an isolated pair of neutral Fe and Se atoms (lowest electronic state found, relative to the separate atoms) was studied in scalar-relativistic ωB97M-V (remark: not checked against measurements), where its pair interaction energy at an interatomic distance of 2 Å equals -2.320 eV.

Within scalar-relativistic Hartree-Fock, a single gas-phase pair of neutral Ga and Se atoms (lowest state found, referenced to the free atoms) (remark: not checked against measurements) is found to have a pair interaction energy at an interatomic distance of 0.25 Å of 10693.1 eV, a pair interaction energy at an interatomic distance of 0.3 Å of 7009.5 eV, a pair interaction energy at an interatomic distance of 0.35 Å of 4629.2 eV, a pair interaction energy at an interatomic distance of 0.4 Å of 3200.3 eV, a pair interaction energy at an interatomic distance of 0.45 Å of 2306.3 eV and a pair interaction energy at an interatomic distance of 0.5 Å of 1680.0 eV.

an isolated pair of neutral Al and Au atoms (lowest electronic state found, relative to the separate atoms) was studied in scalar-relativistic ωB97M-V (remark: not checked against measurements), where its pair interaction energy at an interatomic distance of 0.6 Å equals 833.9 eV, its pair interaction energy at an interatomic distance of 0.7 Å equals 494.7 eV, its pair interaction energy at an interatomic distance of 0.8 Å equals 306.9 eV, its pair interaction energy at an interatomic distance of 0.9 Å equals 194.8 eV, its pair interaction energy at an interatomic distance of 1 Å equals 123.4 eV and its pair interaction energy at an interatomic distance of 1.1 Å equals 77.90 eV.

Within scalar-relativistic ωB97M-V, a single gas-phase pair of neutral Mg and Co atoms (lowest state found, referenced to the free atoms) (remark: not checked against measurements) is found to have a pair interaction energy at an interatomic distance of 0.45 Å of 876.7 eV, a pair interaction energy at an interatomic distance of 0.5 Å of 643.0 eV, a pair interaction energy at an interatomic distance of 0.6 Å of 370.3 eV, a pair interaction energy at an interatomic distance of 0.7 Å of 227.8 eV, a pair interaction energy at an interatomic distance of 0.8 Å of 141.5 eV and a pair interaction energy at an interatomic distance of 0.9 Å of 86.72 eV.

a single gas-phase pair of neutral Na and Sb atoms (lowest state found, referenced to the free atoms) was studied in scalar-relativistic r2SCAN (remark: not checked against measurements), where its pair interaction energy at an interatomic distance of 1.1 Å equals 62.89 eV, its pair interaction energy at an interatomic distance of 1.2 Å equals 41.33 eV, its pair interaction energy at an interatomic distance of 1.3 Å equals 27.92 eV, its pair interaction energy at an interatomic distance of 1.4 Å equals 19.37 eV, its pair interaction energy at an interatomic distance of 1.5 Å equals 13.75 eV and its pair interaction energy at an interatomic distance of 1.6 Å equals 9.917 eV.

a single gas-phase pair of neutral Ne and Co atoms (lowest state found, referenced to the free atoms) was studied in scalar-relativistic CCSD(T) (remark: not checked against measurements), where its pair interaction energy at an interatomic distance of 1 Å equals 43.21 eV, its pair interaction energy at an interatomic distance of 1.1 Å equals 26.74 eV, its pair interaction energy at an interatomic distance of 1.2 Å equals 16.65 eV, its pair interaction energy at an interatomic distance of 1.3 Å equals 10.40 eV, its pair interaction energy at an interatomic distance of 1.4 Å equals 6.642 eV and its pair interaction energy at an interatomic distance of 1.5 Å equals 4.456 eV.

a single gas-phase pair of neutral Ti and Ge atoms (lowest state found, referenced to the free atoms) was studied in scalar-relativistic LDA (remark: not checked against measurements), where its pair interaction energy at an interatomic distance of 0.25 Å equals 7651.1 eV, its pair interaction energy at an interatomic distance of 0.3 Å equals 4957.9 eV, its pair interaction energy at an interatomic distance of 0.35 Å equals 3399.3 eV, its pair interaction energy at an interatomic distance of 0.4 Å equals 2427.4 eV, its pair interaction energy at an interatomic distance of 0.45 Å equals 1703.5 eV and its pair interaction energy at an interatomic distance of 0.5 Å equals 1207.7 eV.

a single gas-phase pair of neutral N and Sn atoms (lowest state found, referenced to the free atoms) was studied in scalar-relativistic CCSD(T) (remark: not checked against measurements), where its pair interaction energy at an interatomic distance of 0.45 Å equals 992.5 eV, its pair interaction energy at an interatomic distance of 0.5 Å equals 735.3 eV, its pair interaction energy at an interatomic distance of 0.6 Å equals 411.6 eV, its pair interaction energy at an interatomic distance of 0.7 Å equals 240.8 eV, its pair interaction energy at an interatomic distance of 0.8 Å equals 146.7 eV and its pair interaction energy at an interatomic distance of 0.9 Å equals 92.09 eV.